Computed values

Calculations on the gas-phase reaction IrCp(CO)(PEt3) → IrCp(PEt3) + CO with a collision-limit estimate on ωB97M(2)//PBE0-D3(BJ) (remark: not checked against measurements; a species has a lower, rearranged form) yield a maximum possible log10 k∞ at 200 °C, k∞ in s⁻¹ of -15.6, a maximum possible log10 k∞ at 300 °C, k∞ in s⁻¹ of -9.5 and a maximum possible log10 k∞ at 400 °C, k∞ in s⁻¹ of -5.2.
With a collision-limit estimate on PBE0-D3(BJ), we obtain for the gas-phase reaction Ge(tBu)4 → Ge(tBu)3 + tBu (remark: not checked against measurements) a maximum possible log10 k∞ at 200 °C, k∞ in s⁻¹ of -3.8, a maximum possible log10 k∞ at 300 °C, k∞ in s⁻¹ of 0.7 and a maximum possible log10 k∞ at 400 °C, k∞ in s⁻¹ of 3.8.